Computed values

formula & space group & case & theory & result \\
\hline
Ca$_4$IBr$_7$ & Cm & - & PBEsol & formation energy per atom -2.13 eV/atom \\
Ga2AlN3 & Imm2 & (010) surface, 9.5 Å film & PBE & EA 3.76 eV \\